First-principles data

1. Ca2CdZnS4 (Pmm2): PET-MAD-S 1.6+D3(BJ) (machine-learned potential) elastic Debye temperature θ_D 201.3 K
2. BiYO3 (P3m1, No. 156), 1/1 SL: SevenNet-0 (machine-learned potential) ΔE_f -2.35 eV/atom
3. Ga4P2AsSb (I-4): TASK directionally averaged hole effective mass (harmonic mean) 0.252 mₑ
4. SiGeO4 (P222_1, No. 17), 4/4 SL: HSE06 hybrid DFT directionally averaged hole effective mass (harmonic mean) 4.223 mₑ
5. GaAlN2 (P3m1, No. 156), 1/1 SL: HSE06 hybrid DFT G_H 123.2 GPa, isotropic Young's modulus in the Voigt–Reuss–Hill (VRH) scheme 294.1 GPa, ν_VRH 0.193, empirically estimated Vickers hardness 18.61 GPa, aggregate compressional wave velocity V_P 8.234 km s⁻¹, transverse sound velocity v_t of the polycrystalline aggregate 5.077 km s⁻¹
6. Al2RuCu (P4/mmm, No. 123), 3/3 SL: DFT-LDA density of states within about 0.4 eV of the Fermi energy 0.435 states/eV per atom
7. AgAu4La (F-43m, No. 216): r2SCAN meta-GGA density of states within about 0.4 eV of the Fermi energy 0.501 states/eV per atom
8. Ir3Sn (Pm-3m): OFR2 density of states within about 0.4 eV of the Fermi energy 1.018 states/eV per atom